compound, space group, case, theory, remark, result
HMe-amd adsorbed on Al-terminated RuAl(100), -, "HMe-amd: N,N'-dimethylacetamidine", rev-vdW-DF2, -, vibrational zero-point energy change accompanying adsorption 0.04 eV; Bader net charge Q_ads -1.68 e; Δφ on adsorption at 1.07 nm² per adsorbate -0.44 eV; top harmonic vibrational frequency of the adsorbed species 3295 cm-1
IGZO, P2/m, "zinc self-interstitial (Zn_i), Ga and Zn ordered in rows, charge +2, on the In site with 6 O at 2.17 to 2.23 Å, atom: Zn with 4 O at 1.93 to 1.94 Å, 1 In at 2.47 Å, 2 Zn at 2.67 Å and 1 Ga at 2.71 Å, part of the defect", r²SCAN ΔSCF, "such values missed their lab check, which had only other elements; metastable, as the same atoms form a lower defect", Zn 2p XPS chemical shift relative to the defect-free host 1.43 eV; Zn 2p initial-state CLS vs. defect-free bulk 2.11 eV; core-hole screening component of the zinc 2p XPS chemical shift vs. the defect-free crystal -0.68 eV
a bilayer of α-In2Se3 (fourfold side down) on α-In2Se3 (fourfold side up) midway between AcBbA BcCaB and AcBbA CaAbC stacking, -, "at +1% biaxial strain, sites lettered from the bottom, anions in capitals", r²SCAN+rVV10, "not checked against measurements; a layer's own planes slip at some shifts, so it may keep its form only by symmetry", relative stacking energy ΔE (reference: AcBbA BcCaB) 21.46 meV per unit cell; perpendicular distance between facing atomic planes of neighbouring layers 3.263 angstrom
cobalt disilicide, Fm-3m, "cubic fluorite phase, [210] tensile loading, zero lateral and shear stresses", DFT-r2SCAN, -, ΔV/V0 at 1% tensile strain 0.3 %; ΔV/V0 at 2.5% tensile strain 0.8 %; ΔV/V0 at 5% tensile strain 1.7 %; ΔV/V0 at 7.5% tensile strain 2.6 %; ΔV/V0 at 10% tensile strain 3.6 %
orthorhombic nickel monosilicide, Pnma, "He_i diffusion, path: the lowest for long-range travel along one line", RPBE, not checked against measurements, "minimum eigenvalue of ΔPij = Pij(saddle) − ⟨Pij(ground state)⟩, averaged over orientations, P being the elastic dipole tensor (positive for expansion) 2.3 eV; middle principal value of the elastic dipole difference between the transition state and the orientational average of the ground state, positive for expansion 4.0 eV; largest principal value of the saddle-point elastic dipole tensor relative to the orientationally averaged ground-state dipole tensor (positive for lattice expansion) 6.3 eV"
β-silicon nitride, P63/m, "pair made of silicon on the nitrogen site and a hafnium substitutional on silicon (SiN–HfSi), charge +3, Cs symmetry, local vibrational mode: the 2nd highest of 3 found about its light atoms, mostly of atoms other than the defect's Si, in a phonon gap", HSE06 at r²SCAN's lattice, "its lab check passed, but had no case like this; further local modes may be missing; may lie within the host's longitudinal optical band", vibrational frequency in the harmonic approximation 769 cm-1
α-alumina, -, "carbon substitutional on aluminum (CAl), charge +3, spin 1, about C1 symmetry, nucleus: O with 4 Al at 1.87 to 2.06 Å, 2.44 Å from the atom with the most spin", DFT-HSE06, "the sign means little, as η is near 1", ¹⁷O quadrupolar coupling constant CQ -1.11 MHz; η_EFG 0.95
Mo solute atom at the [001] symmetric tilt Σ5 (310) grain boundary in face-centred cubic Cu, -, 0.81 nm² per solute atom, DFT-r2SCAN, not checked against measurements, "solute energy at the fracture surface, left in place after cleavage, relative to substitutional solution in bulk Cu (negative = segregates) 0.33 eV"
clean Ge(001)-(2×1), -, "reaction Al (second layer) + Ge (top layer) → Al (top layer) + Ge (second layer) (direct exchange between the top two layers; the two bonded atoms swap places directly, with no adatom or vacancy to help), 2.56 nm² supercell", transition-state theory on r²SCAN+rVV10, not checked against measurements; its electronic state is in doubt, "log k (base 10, s⁻¹), 300 °C 1.6; log k (base 10, s⁻¹), 400 °C 3.4; log k (base 10, s⁻¹), 500 °C 4.8"
hydroxylated cubic bixbyite In2O3(111) (initial bridging OH density 3.4 nm⁻²) at an adsorbed HF coverage of 1.1 nm⁻², -, "reaction HF(g) → HF(surface, split or whole), 1.78 nm² supercell", RPBE//r²SCAN+rVV10, "not checked against measurements; a rebuilt layer, which a real surface needn't reach", mean reaction energy between zero coverage and this coverage -0.99 eV; average reaction energy from 0.6 per nm² to this coverage -1.01 eV
the reaction CF2* → CF* + F* on Rh(111), -, -, RPBE//rev-vdW-DF2, -, energy barrier for the surface reaction from the adsorbed initial state 0.43 eV
Co at the Σ7(321)[-111] symmetric tilt GB in bcc W, -, "substituted for W, areal solute concentration 5.32 atoms/nm²", PBEsol + Landauer transport, the same calculation in r2SCAN missed its lab check on pure metals' clean boundaries; the solute changed the boundary's structure; what a magnetic solute adds depends strongly on the functional; the functionals differ on the solute's moment; may not be converged; its magnetic state is unsure, increase in resistance-area product over the clean boundary 0.38 fΩ m²; RA 1.48 fΩ m²; electron reflection coefficient R (mean) 57.5 %; Landauer conductance per unit area 0.3885 ×10¹⁵ S/m²
bare Co(0001), -, "ordered monolayer of the alkyne C14H26 (R-C≡CH → RCC* + ½ H2, R = dodecyl), 3.81 molecules per nm², 1 per cell", BEEF-vdW on rev-vdW-DF2 geometries, not checked against measurements; uncertain by about 0.2 μB, ΔM_spin of the FM slab upon adsorption -1.1 μB per molecule
"WO3 (amorphous, OH: 4.1 nm⁻², W native oxide model) vs SiO2 (amorphous, OH: 4.1 nm⁻²)", -, "initial uptake of tricarbonyl(trimethylenemethane)ruthenium with no inhibitor, precursor gas at 10 Pa", transition-state theory on ωB97M-V//r²SCAN+rVV10 (no better than guessing on published processes), "r2SCAN+rVV10 missed its lab check on sticking probabilities; first steps on ideal surfaces, not a film's selectivity; one patch of a glass that a learned potential made; the reference surface relaxed to a lower form; the slab has a lower form; this approach missed its lab check on selectivity", "log₁₀(r(oxidised W)/r(SiO2)), T = 150 °C 0.4"
LuAu4 intermetallic, I4/m, after r2SCAN structural relaxation, DFT-r2SCAN, -, "resistivity–mean free path product for transport along a, constant-λ approximation 16.5 ×10⁻¹⁶ Ω m²; (ρ₀λ)_c, constant mean free path 15.6 ×10⁻¹⁶ Ω m²; resistivity × mean free path (constant MFP, based on direction-averaged conductivity) 16.2 ×10⁻¹⁶ Ω m²"
NH3* on rutile SnO2(110) fluorinated with 4.7 on-top and 4.7 bridging F per nm², -, "undissociated, 0.78 molecules/nm²", r²SCAN+rVV10, -, "minimum N-Sn distance between adsorbate N and surface Sn 2.26 angstrom; closest H···F hydrogen-bonding contact, adsorbate N-H as donor 2.01 angstrom; largest change in nitrogen-hydrogen bond length on adsorption 0.007 angstrom"
"rs-MgO (16-f.u. supercell, 4 Mg replaced with Be)", -, "one quasi-random cell, (001) film clamped to the lattice of NbN, space group P1, pseudocubic axes a ≤ b, single domain at 0 K and fixed strain", DFT (LDA), "not checked against measurements; the rock-salt cell is far from its ideal form; r2SCAN+rVV10 missed a lab check of how strain shifts anatase's soft mode; r2SCAN+rVV10 misses the rise in permittivity seen in real (Be,Mg)O films", induced OOP polarization at 1 MV/cm (dielectrically softer sense) 0.75 μC cm⁻²; out-of-plane Wst at 1 MV/cm (softer field polarity) 0.38 J/cm³
scission of surface-bound CH3N(CH2)CH2CHN(CH2)CH3 into surface-bound CH3NCH2CHN(CH2)CH3 and CH2 on the Co/Si termination of CoSi(100), -, -, r²SCAN+rVV10//rev-vdW-DF2, not checked against measurements; the slab's lower magnetic state isn't used, ΔE of reaction with adsorbates at infinite separation -0.27 eV
the coincidence interface of Al3Sc(111) with two sheets of graphene, -, "matched at 3:16 surface cells, rotated by 30°, graphene strained by 1.8% and 1.8%", rev-vdW-DF2, not checked against measurements; an idealized interface, "work of separation on the Al3Sc side of the interface, with the Al3Sc interfacial layer left behind 2.38 J m⁻²"
single Al atom on freestanding 1H-NbS2 monolayer with one S vacancy in the top S layer, -, activated state for permeation through the membrane, rev-vdW-DF2, -, "z − z_mid, with z_mid the mid-plane of the sheet -1.07 angstrom; QTAIM charge of Al 2.22 e; Hirshfeld atomic spin moment, Al 0.00 μB; total magnetic moment 0 μB; nearest-neighbor Al–S distance 2.18 angstrom; nearest-neighbor Al–Nb distance 2.80 angstrom"
oxygen vacancy near the SiO2/Si(110) interface, -, "z = 5.5 Å into a-SiO2 (z = 0 at interface 2), bonding neighbors: 2 Si", DFT-HSE06, one site in one model; one charge is only metastable; not converged with the cell's size; this method missed its lab check, "trap energy ET − EV for the +2/0 transition, with respect to the a-SiO2 valence band 2.74 eV; E_CBM(a-SiO2) − ε(+2/0) 4.73 eV"
wurtzite AlN with Mg on 16.7% of the cation sites and Si on 16.7% of the cation sites, -, "(0001) film at -2% biaxial strain, one quasi-random Al32Mg8Si8N48 cell", r²SCAN+rVV10, -, CN_eff(N) 3.7; average bond length of N 1.853 angstrom
"Hf substituting for Zn, with H added, near the a-HfO2/a-InGaZn4O7 interface", -, 2.1 Å into the a-InGaZn4O7 from interface 1, DFT-r2SCAN, "one site in one model; binding against interstitial H probably comes from the glass's unlike sites, not an attraction; not checked against measurements", "E_bind (> 0 if bound) relative to interstitial H 5.8 Å into amorphous InGaZn4O7, EF at mid-gap (a-InGaZn4O7) 0.57 eV"
gaseous MnS, -, name: manganese monosulfide, PBE0-D3(BJ)//ωB97X-D3(BJ), not checked against measurements, ionization energy without geometry relaxation 8.14 eV; AIE 8.06 eV; vertical electron affinity 1.64 eV
neutral Na atom interacting with a neutral Os atom in vacuum, -, "most stable electronic state found, E = 0 for the dissociated atoms", scalar-relativistic PBE0, not checked against measurements, potential energy of interaction with the atoms 0.25 Å apart 7963.5 eV; potential energy of interaction with the atoms 0.3 Å apart 5072.5 eV; potential energy of interaction with the atoms 0.35 Å apart 3385.9 eV; potential energy of interaction with the atoms 0.4 Å apart 2354.9 eV; potential energy of interaction with the atoms 0.45 Å apart 1684.8 eV; potential energy of interaction with the atoms 0.5 Å apart 1223.5 eV
bare Ru(0001), -, "bis(cyclopentadienyl)ruthenium adsorbed on a full inhibitor layer of acetic acid (bound by AcOH → C2H3O2* + ½ H2; 7.6 per nm²), 1.57 nm² cell, gas at 10 Pa", transition-state theory on optB88-vdW//r²SCAN+rVV10, not checked against measurements; with estimated vibrations, "log10 of the equilibrium fractional coverage by the intact molecule at 250 °C, ignoring reactions -8.7"
atomic H adsorbed on Si-terminated hexagonal MoSi2(10-11), -, -, r²SCAN+rVV10//rev-vdW-DF2, the same calculation in rev-vdW-DF2 missed its lab check, "ΔE_form, H2(g) reference -0.56 eV"
isolated TiO2(100) slab of 9 cation layers cleaved from bulk anatase (I41/amd), -, nothing adsorbed on either face, PBEsol on r²SCAN+rVV10 geometries, not checked against measurements; these methods wrongly put other TiO2 phases below rutile, energy relative to bulk rutile (P42/mnm) 114.9 meV per cation; energy of the parent bulk crystal relative to bulk rutile (P42/mnm) -63.4 meV per cation
V-O bond breaking by HF(aq) plus H3O⁺(aq) in V2O5 modeled as a VO(OH)2-OVO(OH)2 cluster, -, "microsolvated by 3 additional H2O, c(preassociated etchant) = 1 mol/L, entering ligand first adds to the metal center", ωB97M-V/SMD//B3LYP-D4, "this method missed its lab check; includes the metal's uptake of water; the metal may hold too few waters; forms with a further bridge, which can be much lower, were left out", free energy of the product complex with respect to the isolated reactants at 25 °C 19.4 kJ mol⁻¹
Si(100)-2×1 with the dangling bond of every dimer atom saturated by one H, -, "etch step (*O)(*Si)(*SiH)SiF + HF(g) + H2O(g) → (*Si)(*SiH)SiF2···*OH + H2O(g) (HF adding across the Si-O back bond, with H2O as the proton's relay; O inserted in one of its back bonds), cell area 1.18 nm²", r²SCAN+rVV10, "its k-points omit Γ, so the gap may be too wide", "bottom of the slab's unoccupied states relative to vacuum at the end of the step, with any evolved gas removed -3.78 eV"
amorphous SiO2 surface with 4.1 OH groups per nm², -, "band of the antisymmetric C-H stretch of CH3 bonded to O (4 modes per cell) at the reacting site after the step O-H* + SiPh(OMe)3 → O-SiPh(OMe)2* + MeOH, 1.5 nm² surface cell", rev-vdW-DF2, "one small patch, and a learned potential made the glass; the product may have lower forms", d_avg of the bonds involved in the stretching mode 1.101 angstrom
gas-phase dissociative ionization e⁻ + ScCl2(OiPr) → ScCl2⁺ + OiPr + 2 e⁻, -, -, r²SCAN-D4//ωB97X-D3(BJ), not checked against measurements, thermodynamic threshold energy at 0 K 12.02 eV